vdW-DF-cx gives a neutral Pd vacancy (site 5 of 7) in Pd13In3 (space group Amm2) (32-atom cell) a density of states within about 0.4 eV of the Fermi level of 0.856 states/eV per atom.
r2SCAN gives Cd substituting for Al (5-fold site) in La2AuZn4Al3 (space group P-4m2) (1 in 12) a density of states within about 0.4 eV of the Fermi level of 0.463 states/eV per atom.